Computed values

Formula, Symmetry, Case, Method, Remark, Result
monoclinic scandium vanadium aluminum arsenide (ScVAlAs), Pm, -, SCAN, -, "near-Fermi-level density of states (DOS, window half-width ≈ 0.4 eV) 0.501 states/eV per atom"
trigonal HfTiCN, P3m1, -, SCAN, doubtful: it includes the strain energy of another functional's geometry, E_form -1.32 eV/atom
trigonal GaAlNAs, P3m1, -, MACE-MPA-0 (machine-learned potential), -, volume per atom 16.7 A^3/atom
monoclinic SbAsS₂I₂, P2₁/m, 4 + 4 superlattice, r2SCAN+D3(BJ), -, crystallographic density D_x 4.927 g/cm3; average nearest-neighbor distance 2.586 angstrom; lattice parameter a 8.603 angstrom; length of lattice vector b 3.966 angstrom; c 20.33 angstrom; conventional unit cell angle β 90.18 deg